Compound  Case  Functional  Remark  Result
hydrogenated amorphous silicon carbonitride (SiCN:H) with 21% H (modelled as Si46N32C26H28)  reaction Si-C + HCl → Si-Cl + H-C of one molecule with one Si-C bond, at one 1.96 Å bond picked for a low transition state and as typical, with the attacked Si bonded to 2 N and 2 C, and the leaving C to 1 H and 3 Si at angles of 106°, 114° and 120° to the bond  transition-state theory on r²SCAN+rVV10  not checked against measurements; the glass is a bond-switching model; this glass's gap and easiest reactions may be those of defects; may be several orders of magnitude too high; no tunnelling or back reaction  log10 of the rate constant in s⁻¹ (once the molecule is beside the bond, 25 °C) -3.3; log10 of the rate per bond in s⁻¹ (in equilibrium with the gas at 1 bar, 25 °C) -3.3
outward diffusion of H at the Co/Si-terminated CoSi2(110) surface  the most weakly bound atom of an adsorbed layer of 9.9 H atoms/nm² (8 per cell), with the others left on the surface, from its most stable site 2.15 to 4.3 Å deep to that up to 2.15 Å deep, no tunneling  BEEF-vdW + harmonic transition-state theory on rescaled rev-vdW-DF2 geometries and vibrations  not checked against measurements  log10 of the rate constant in s⁻¹ (200 °C) 11.2; log10 of the rate constant in s⁻¹ (300 °C) 11.6; log10 of the rate constant in s⁻¹ (400 °C) 11.8
inward diffusion of B at the Ni-terminated δ-Ni₂Si(100) surface  axes b < a < c, 1.9 B atoms/nm², from its most stable site up to 2.15 Å deep to that 2.15 to 4.3 Å deep  rev-vdW-DF2 + harmonic transition-state theory  not checked against measurements; a whole plane shifted sideways, so it may depend on the slab's size  log10 of the rate constant in s⁻¹ (200 °C) -10.6; log10 of the rate constant in s⁻¹ (300 °C) -6.5; log10 of the rate constant in s⁻¹ (400 °C) -3.6
inward diffusive transport of fluorine at the stepped (211)-oriented Ir surface  adsorbed fluorine at 5.5 atoms per nm² (4 per cell), only the most loosely bound atom leaving the adlayer, from its most favorable surface site to its most favorable site at most 2.15 Å below the surface  rev-vdW-DF2 + harmonic transition-state theory  not checked against measurements; the saddle leads to a state with a displaced host atom  log10 of the rate constant in s⁻¹ (200 °C) -39.9; log10 of the rate constant in s⁻¹ (300 °C) -30.8; log10 of the rate constant in s⁻¹ (400 °C) -24.4